Calculations on tetragonal CoGeLi in P4/nmm, #129 with PBE yield a ρ_calc of 5.16 g/cm^3, a decomposition energy (negative if stable) of -36 meV per atom, a cohesive energy of the solid of 3.76 eV atom⁻¹ and a density of states at the Fermi level of 0.30 per eV per atom.
With r2SCAN, we obtain for orthorhombic CuZr2 in Cmce, #64 a ρ_calc of 6.76 g/cm^3, a decomposition energy (negative if stable) of 200 meV per atom, a cohesive energy of the solid of 5.02 eV atom⁻¹ and a density of states at the Fermi level of 0.90 per eV per atom.